Computed values

compound, case, functional, remark, solute-induced increase in specific grain boundary resistance [fΩ m²], resistance–area product (RA) [fΩ m²], average electron reflection coefficient [%], area-normalized Landauer conductance [×10¹⁵ S/m²]
W impurity at the bcc Mo Σ5 (310)[001] symmetric tilt GB, "on Mo sites, solute coverage 3.19 atoms/nm²", r²SCAN + Landauer transport, this method missed its lab check on pure metals' clean boundaries; the solute hardly binds there; the solute's site lies off the boundary plane; may not be converged, 0.015, 0.683, 45.6, 0.6677